With DFT-PBEsol, we obtain for Ag2Al3 [R-3m] a volume per atom of 16.3 Å³/atom. With HSE06+D3(BJ), we obtain for Bi substituting for Ta (site 1 of 2) in 4Hb-TaSe2 [P63/mmc] (1 in 16) (remark: doubtful: the cells may differ in a second way, such as a distortion that only some of them made, so their differences needn't come from the stated change) a substitution energy of 3.58 eV. Calculations on Au<sub>4</sub>Pt (101) [I4/m, No. 87] (film thickness 10.3 Å) with DFT-PBEsol yield a vacuum work function of 5.30 eV. With PET-OMat-S (machine-learned potential), we obtain for the neutral Mg<sub>Zn</sub> defect (site 2 of 4) in Mg<sub>3</sub>ScZn<sub>8</sub> [P3m1, No. 156] (36-atom supercell, referenced to the pure elements) a formation energy E<sub>f</sub> of 0.52 eV. Calculations on Ti3Mo2C5 [C2/m] with PET-OMAD-S (machine-learned potential) yield a volume per atom of 10.0 Å³/atom. With r²SCAN+D3(BJ), we obtain for the Hf<sub>Bi</sub> defect in BiIn<sub>3</sub>Se<sub>6</sub> [P2<sub>1</sub>/m, No. 11] (sublattice concentration 1/4) a cell length a of 11.04 Å, a b lattice parameter of 4.057 Å, a cell parameter along the c axis of 13.12 Å, an average nearest-neighbor distance at the 7-coordinate dopant site of 2.774 Å and a volume change per atom of 0.128 %. With DFT-r2SCAN, we obtain for hexagonal H<sub>3</sub>O<sub>3</sub>Y (0001) (film thickness 8.7 Å) an electron affinity χ of 1.13 eV. Calculations on In6Ga4As3P3Sb4 [C222] with GAM yield a volume per atom of 29.8 Å³/atom. Calculations on InSTe (010) [P2<sub>1</sub>/c, No. 14] (film thickness 10.4 Å) with HSE12 (remark: doubtful: it includes the strain energy of another functional's geometry) yield a surface formation energy of 0.17 J m-2. Calculations on AlIn<sub>2</sub>N<sub>3</sub> (11-20) [P-3m1, No. 164] (film thickness 6.3 Å) with DFT-r2SCAN yield a nearest-neighbor distance averaged over all atoms of 2.037 Å, a film thickness (nucleus to nucleus) of 4.980 Å and a shortest interatomic distance of 1.851 Å. Calculations on ScSe<sub>2</sub> (001) [C2/m, No. 12] (film thickness 10.4 Å) with DFT-HSE06 yield an electron affinity χ of 3.94 eV. With DD-RSH-CAM, we obtain for Ga substituting for In in Ag2In2S3Se [C2] (1 in 12) a computed maximum gap around the Fermi energy of 1.793 eV and a computed electronic gap between occupied and empty levels of 1.793 eV. With PBEsol+SOC, we obtain for Co substituting for Au (site 2 of 2) in ScAuO3 [Cmmm] (1 in 6) a total magnetic moment per cell of 2.003 μ_B, a largest atomic spin magnetic moment of 1.655 μ_B and a magnitude of the largest atomic orbital magnetic moment of 0.332 μ_B. Calculations on As<sub>2</sub>Hf<sub>6</sub>N<sub>10</sub>Sc<sub>9</sub> [Cm, No. 8] (dopants far apart) with BEEF-vdW yield a density of states N(E) averaged over approximately E<sub>F</sub> ± 0.4 eV of 0.338 states/eV per atom. Calculations on the neutral Sr<sub>i</sub> defect in CuO<sub>6</sub>SrTe [P312, No. 149] (supercell of 27 atoms) with DFT-r2SCAN (remark: doubtful) yield a spin polarisation of the electronic states near the Fermi level of 95.76 % and a total magnetic moment per cell of 5 μ_B. With DFT (LDA), we obtain for Ag<sub>2</sub>CdS<sub>4</sub>Si [I-42m, No. 121] an effective mass of electrons of 0.16 m_0. Calculations on the Bi<sub>Ge</sub> defect in As<sub>4</sub>CdGeSiZn [I-4, No. 82] (sublattice concentration 1/5) with DFT-HSE06 yield a computed maximum gap around the Fermi energy of 0.812 eV and a computed electronic gap between occupied and empty levels of 0.000 eV. With DFT-PBEsol, we obtain for AuBi<sub>2</sub>Y [P4/nmm, No. 129] a minimum optical phonon frequency ω<sub>min</sub> at the Γ point (imaginary modes negative) of 34.96 cm⁻¹. Calculations on orthorhombic BiF<sub>3</sub> (100) (film thickness 16.3 Å) with HSE12s yield an electron affinity χ of 2.63 eV. Calculations on K2H2Co3V2O10 [C2/m] with DFT-r2SCAN yield a density of states N(E) averaged over approximately E<sub>F</sub> ± 0.4 eV of 0.017 states/eV per atom and a largest atomic spin magnetic moment of 2.625 μ_B. With r²SCAN+rVV10, we obtain for CoFe<sub>2</sub> (11-20) [P-3m1, No. 164] (film thickness 7.9 Å) a density of states N(E) averaged over approximately E<sub>F</sub> ± 0.2 eV of 0.536 states/eV per atom, a spin polarisation of the electronic states near the Fermi level of -51.58 % and a largest atomic spin magnetic moment of 3.053 μ_B. Calculations on the Ge<sub>Ga</sub> defect (next to 3 As and 1 P) in Al<sub>3</sub>As<sub>4</sub>Ga<sub>3</sub>P<sub>2</sub> [Pmm2, No. 25] (sublattice concentration 1/6) with vdW-DF-cx (remark: doubtful: it includes the strain energy of another functional's geometry) yield a substitution energy of 1.48 eV. Calculations on the O<sub>N</sub> defect (site 1 of 6) in GeN<sub>8</sub>Si<sub>3</sub>Sn<sub>2</sub> [Cm, No. 8] (sublattice concentration 1/16) with PBEsol+D3(BJ) (remark: doubtful: it includes the strain energy of another functional's geometry) yield a substitution energy of -0.87 eV. With DFT-r2SCAN, we obtain for the neutral v<sub>Ni</sub> defect in CuNiZnZr [F-43m, No. 216] (32-atom supercell, referenced to the pure elements) a formation energy E<sub>f</sub> of 0.86 eV. With rMS-RPBEl, we obtain for the Lu<sub>Ti</sub> defect in C54-Si<sub>2</sub>Ti (sublattice concentration 1/12) (remark: doubtful: it includes the strain energy of another functional's geometry) a substitution energy of 1.54 eV. Calculations on Ge<sub>2</sub>Hf<sub>3</sub>SiTi<sub>3</sub> (10-10) [P-62m, No. 189] (film thickness 12.1 Å) with r²SCAN+SOC yield a vacuum work function of 3.79 eV. With OFR2, we obtain for Hf3Co [Cmcm] a density of states N(E) averaged over approximately E<sub>F</sub> ± 0.4 eV of 1.174 states/eV per atom. With HSE06+D3(BJ), we obtain for the neutral Pt<sub>Ti</sub> defect in PtSTe<sub>3</sub>Ti [P3m1, No. 156] (supercell of 24 atoms) (remark: doubtful) a total magnetic moment per cell of 0.350 μ_B. Calculations on the Sc<sub>Ta</sub> defect in MoNb<sub>2</sub>S<sub>8</sub>Ta [P-6m2, No. 187] (sublattice concentration 1/4) with r²SCAN+D3(BJ) (remark: doubtful) yield a total magnetic moment per cell of 6.906 μ_B. With DFT-PBEsol, we obtain for Cl<sub>2</sub>F<sub>2</sub>RbSc [P4/mmm, No. 123] a volume per atom of 22.8 Å³/atom. Calculations on the (10-10) surface of BaPdAg2In4 [R-3m] (4.0 Å film) with BLYP yield a density of states N(E) averaged over approximately E<sub>F</sub> ± 0.2 eV of 0.668 states/eV per atom. With DFT-PBEsol, we obtain for La2CoCuO6 [R-3] a cell length a of 5.471 Å and a cell parameter along the c axis of 12.95 Å.